{"formula": "C₄N₄Te", "sg": "P2₁2₁2₁, No. 19", "xc": "r2SCAN+rVV10", "Te-site V_zz [×10²¹ V/m²]": 75.4, "asymmetry parameter of the electric field gradient at Te": 0.97}